Within DFT-PBEsol, CoNi3Ge2 in P4mm, no. 99 (biaxial ε_∥ = +0.8%, (001) plane) is found to have a near-Fermi-level density of states (DOS, window half-width ≈ 0.2 eV) of 0.690 states/eV per atom, a ΔE vs. the undeformed cell of 1.201 meV atom⁻¹ and an average in-plane stress (σ_xx + σ_yy)/2 (tensile > 0) of 2.009 GPa.
Within DFT (r2SCAN), HfZr3Co4Pt4In4 in P-43m, no. 215 (parallel magnetic moments) is found to have a net spin moment of 0.48 Bohr magnetons per atom.
SrW2Se6 in C2/m, no. 12 was studied in r²SCAN-L, where its mean atomic volume equals 27.3 Å³ per atom.
Within OFR2, UPt2In in I4/mmm, no. 139 (ε_biax = +3% in the (001) plane, all other strains zero) is found to have a net spin moment of 0.00 Bohr magnetons per atom.
Cr8Al in I4/mmm, no. 139 was studied in WC, where its calculated band gap E_g equals 0.00 eV.
Within HSE06@PBE, LaYAl2O6 in Imm2, no. 44 (under 12 GPa pressure) is found to have a calculated band gap E_g of 5.97 eV.
Hg7Al in Fm-3m, no. 225 was studied in PBEsol+D3(BJ)-ATM, where its bulk modulus B equals 61 GPa.
Within DFT-PBEsol, Ni2Cu3 in Immm, no. 71 is found to have a calculated band gap E_g of 0.00 eV.
Within hybrid DFT (HSE06), Ta4NbMo5 in P4/mmm is found to have a near-Fermi-level density of states (DOS, window half-width ≈ 0.2 eV) of 0.562 states/eV per atom.
Within r²SCANh, TiSeSN3Cl2 in P-1, no. 2 (remark: doubtful) is found to have a calculated E_g^dir of 0.347 eV.
Experimentally, unstrained PdTe (NiAs type, P63/mmc) has a band gap of 0 eV (a metal, no gap). kotulskite (palladium monotelluride) in P6_3/mmc, no. 194 ([0001]–[1-100] shear strain: +3.38%) was studied in HSE12, where its calculated band gap E_g equals 0.00 eV.
Fe3Ni5 in P4/mmm, no. 123 (under 3 GPa pressure) was studied in DFT (r2SCAN), where its near-Fermi-level density of states (DOS, window half-width ≈ 0.2 eV) equals 0.602 states/eV per atom, its near-E_F spin polarization equals -57.29 % and its largest single-site spin moment (m_max) equals 2.905 μ_B.